Simulation summary

Crystal  System  Theory  Remark  Result
gaseous ZrF3  name: zirconium trifluoride  ωB97X-D3(BJ)  -  distance from the zirconium centre to a ligand fluorine atom 1.913 Å; bond angle ∠(F–Zr–F) 120 deg
elementary step Ni(CH3NC(CH3)NCH2)(ads) → Ni(ads) + CH3NC(CH3)NCH2(ads) on the mixed Ni/Si-terminated NiSi(111) surface  -  rev-vdW-DF2  this method missed its lab check; the saddle has no imaginary mode on a rigid slab  activation energy from the adsorbed reactant 0.81 eV
the gas-phase ion-pair formation e⁻ + MoOCl2 → MoOCl⁺ + Cl⁻ + e⁻  -  CCSD(T)//ωB97X-D3(BJ)  not checked against measurements; some of this molecule's thresholds have a large triples correction  0 K thermochemical limit for the reaction 9.17 eV
a-InGaO (In:Ga = 3:1)  O atom (bonded to 2 In and 2 Ga; 3.82 Å from the defect) at an O vacancy (charge 0; the missing O was bonded to 3 In; nearest metals In at 1.8 Å, In at 2.2 Å, In at 2.3 Å, In at 2.8 Å and Ga at 3.8 Å)  HSE06 on r2SCAN geometries  such values missed their lab check; a learned potential made the glass  ¹⁷O quadrupole coupling C_Q (eQV_zz/h) 2.03 MHz
gaseous Hhfac⁻  doublet, anion of: hexafluoroacetylacetone (enol)  ωB97X-D3(BJ)  -  Hirshfeld partial atomic charge on the oxygen without a bonded hydrogen neighbour -0.35 e; lowest Hirshfeld spin population on a single F atom 0.01; maximum Hirshfeld spin population on a single F atom 0.02; lowest Hirshfeld spin population on one C atom that bears no H 0.05; highest Hirshfeld spin population on one C atom that bears no H 0.31; integrated spin density on the OH fragment (Hirshfeld partitioning) 0.12
SiI2OCH(CH3)2* → CH3CH(CH3)O* + SiI2* on the Si-terminated C49-TiSi2(021) surface (a < c < b)  -  harmonic transition-state theory on r2SCAN+rVV10//rev-vdW-DF2  the same calculation in rev-vdW-DF2 missed its lab check on barriers; an adsorbate has partly split  log10 of the site-normalized backward rate constant in s⁻¹ at unit coverages, 300 °C 4.4
the gas-phase dissociative electron attachment e⁻ + Nb(OH)3 → Nb(OH)2 + OH⁻  -  PBE0-D3(BJ)//ωB97X-D3(BJ)  not checked against measurements; a ground state's spin is unsure  0 K thermochemical limit for the reaction 2.64 eV
reaction Ti(CH3CH(CH3)O)* → Ti* + CH3CH(CH3)O* on Al-terminated γ-TiAl(110)  -  optB88-vdW//rev-vdW-DF2  the same calculation in rev-vdW-DF2 missed its lab check  activation energy from the adsorbed reactant 1.05 eV
pair of neutral C and Hf atoms in vacuum  lowest electronic state found, relative to the separate atoms  scalar-relativistic CCSD(T)  not checked against measurements  E_int at R = 0.2 Å 6928.9 eV; E_int at R = 0.25 Å 4204.7 eV; E_int at R = 0.35 Å 1847.6 eV; E_int at R = 0.4 Å 1277.1 eV; E_int at R = 0.45 Å 904.5 eV; E_int at R = 0.5 Å 656.4 eV
amorphous SiO2 with 4.1 OH per nm²  band of the bend of OH bonded to Si (the lower in wavenumber of 2 such; one mode per cell) at the reacting site after the step O-H* + SiMe3(NMe2) → O-SiMe2(NMe2)* + CH4, 1.5 nm² cell  GGA-PBEsol  not checked against measurements; one small patch, and a learned potential made the glass; the product may have lower forms  IR band intensity per simulation cell (electric field along the surface normal) 14 km/mol
amorphous TiO2 with 4.1 OH/nm²  reaction O-[C6H11]* + Ru(EtCp)2 → O-Ru(EtCp)* + [C6H11]EtCp (Ru(EtCp)2 = bis(ethylcyclopentadienyl)ruthenium) at a full inhibitor layer of 3-hexyne (bound by hexyne + H* → C6H11*; 2.7 per nm²), less one molecule per cell,, 1.46 nm² cell  r2SCAN+rVV10  an unconfirmed saddle; one patch of a glass that a learned potential made  Bader charge on the reacting O atom in the transition state -1.00 e; Bader charge on the reacting Ru atom in the transition state 0.91 e
gas-phase reaction Al(dmap)(CH3)2 → Al(dmap) + C2H6  dmap: 1-dimethylamino-2-propoxide  ωB97M(2)//PBE0-D3(BJ)  not checked against measurements  ΔH_rxn at 298 K 163.9 kJ/mol
lacunar spinel GaTa4Se8  r2SCAN structure  r2SCAN meta-GGA  -  v_F (Fermi-surface average) 1.59 ×10⁵ m/s
Ga on As's site near the interface of pseudomorphic Al0.25Ga0.75As on GaAs(001)  4.9 Å into the Al0.25Ga0.75As from interface 1, at a site bonded to 1 Al + 3 Ga  r2SCAN meta-GGA  one site in one model; the same calculation in HSE06 missed its lab check  spacing of the (q/q−1) and (q+1/q) charge transition levels, U_eff = ε(q/q−1) − ε(q+1/q), at q = 0 0.30 eV; spacing of the (q/q−1) and (q+1/q) charge transition levels, U_eff = ε(q/q−1) − ε(q+1/q), at q = -1 0.36 eV
Mo (110), bare  reaction Mo(CO)6 → Mo(CO)5* + CO* at a full inhibitor layer of butanethiol (bound by BuSH → C4H9S* + ½ H2; 5.9 per nm²), 1.54 nm² cell  rev-vdW-DF2//r2SCAN+rVV10  not checked against measurements; other bonds change too; the inhibitors move aside, over an unknown barrier  reaction energy with the products still adsorbed, referenced to the separated reactants -0.32 eV
Ru (0001), bare  reaction [C4H9S]* + Hf(OiPr)4 → OiPr* + [C4H9S]Hf(OiPr)3 (Hf(OiPr)4 = tetraisopropoxohafnium) at a full inhibitor layer of butanethiol (bound by BuSH → C4H9S* + ½ H2; 5.7 per nm²), less one molecule per cell,, 1.57 nm² cell, gas at 10 Pa  transition-state theory on optB88-vdW//r2SCAN+rVV10  not checked against measurements; a structure isn't fully relaxed; from a constrained structure, not a true saddle; with estimated vibrations  log10(k/s⁻¹) from the adsorbed state at 250 °C -35.5